## TiZrC2 (P4/nmm), on the lattice of HfZrC2
DFT (PBEsol) results
remark: doubtful
density of states within about 0.2 eV of the Fermi energy: 0.160 states/eV per atom